compound & symmetry & case & method & remark & computed electronic band gap [eV] & observed \\
\hline
thallous hexafluorophosphate (TlPF6) & R-3m, #166 & (0001) in-plane biaxial strain of +0.8% & r2SCAN & - & 6.62 & - \\
Lu2Ga2P2SbAs & P2 & on the lattice of In2Ga2P2SbAs & HSE06 & - & 0.93 & - \\
C2MoZr & P63/mmc, #194 & - & PBEsol & - & 0.00 & - \\
BeS4Zn3 & P-43m, #215 & - & HSE06 & - & 4.04 & - \\
Cd8SeTe7 & P-42m & - & HSE06 & - & 1.58 & - \\
MgO2Zn & P-6m2, #187 & - & DD-RSH-CAM & - & 4.58 & Mg0.5Zn0.5O (alloy): band gap = 4.5 eV (film) \\
Co2Cu3Pt & P-6m2, #187 & - & PBEsol+DMFT & - & 0.00 & - \\
Al3PSb2 & P3m1, #156 & using the Ga3PSb2 cell parameters & PBEsol & doubtful: the gap is so narrow that the bands may be crossed or inverted & 0.04 & - \\
BeHSbSr & P3m1, #156 & uniaxial strain ∥ [0001]: +3%, transverse dimensions constant & r2SCAN & - & 1.69 & - \\
B11 AgTi & P4/nmm, #129 & under +1.2% shear between [100] and [001] & LDA & - & 0.00 & - \\
CdPb4S2Se3 & Imm2, #44 & - & HSE06 & - & 1.29 & - \\
CuMo2Ti & F-43m, #216 & - & HSE06 & - & 0.00 & - \\